gas-phase reaction MoF4Cl → MoF4 + Cl by a collision-limit estimate on r2SCAN-D4//PBE0-D3(BJ) (remark: not checked against measurements) => log10 of the upper limit to the high-pressure-limit rate constant (s⁻¹) at 200 °C -15.7, log10 of the upper limit to the high-pressure-limit rate constant (s⁻¹) at 300 °C -10.0, log10 of the upper limit to the high-pressure-limit rate constant (s⁻¹) at 400 °C -6.1
gas-phase reaction InBr3 → InBr2 + Br by a collision-limit estimate on r2SCAN-D4//PBE0-D3(BJ) (remark: not checked against measurements) => log10 of the upper limit to the high-pressure-limit rate constant (s⁻¹) at 200 °C -16.0, log10 of the upper limit to the high-pressure-limit rate constant (s⁻¹) at 300 °C -10.2, log10 of the upper limit to the high-pressure-limit rate constant (s⁻¹) at 400 °C -6.1